{"compound": "BeAg2SiS4", "space_group": "I-4", "method": "DFT (PBEsol)", "ΘD (elastic) [K]": 305.4}
{"compound": "rock-salt PbSe", "space_group": "Fm-3m", "system": "-2.4% uniaxial strain along [111]", "method": "DFT (PBEsol)", "computed Eg [eV]": 0.0, "measured": "unstrained PbSe (Fm-3m): band gap 0.28 eV (direct)"}
{"compound": "Au3Zn2Al", "space_group": "Cmmm", "system": "at 5 GPa", "method": "DFT (PBEsol)", "average DOS within approximately ±0.2 eV of the Fermi level [states/eV per atom]": 0.208}
{"compound": "GaAlNAs", "space_group": "P3m1", "method": "TM", "mean atomic volume [Å³/atom]": 16}
{"compound": "TiNb2Mo3", "space_group": "Cmmm", "method": "DFT (r2SCAN)", "electron-phonon mass enhancement parameter λ": 0.623, "300 K electron mean free path [nm]": 6.285}
{"compound": "MnFe2Ga3", "space_group": "Cmmm", "method": "DFT (r2SCAN)", "wavenumber of the lowest-lying optical phonon at the Brillouin zone centre (negative if imaginary) [cm⁻¹]": 86.24}
{"compound": "SnSi4C5", "space_group": "I-4", "method": "PET-OMAD-S+D3(BJ) (machine-learned potential)", "wavenumber of the lowest-lying optical phonon at the Brillouin zone centre (negative if imaginary) [cm⁻¹]": 216.2, "κl,avg (300 K) [W m-1 K-1]": 112.4, "in-plane (⊥ c) lattice thermal conductivity at 300 K [W m-1 K-1]": 114.7, "phonon thermal conductivity along the c-axis at 300 K [W m-1 K-1]": 107.8, "isotopically pure lattice thermal conductivity κ_pure at 300 K, averaged over x, y and z [W m-1 K-1]": 131.7}
{"compound": "yttrium silver sulfide YAgS2", "space_group": "C2", "method": "rSCAN", "remark": "doubtful: it includes the strain energy of another functional's geometry", "E_f [eV atom⁻¹]": -1.6}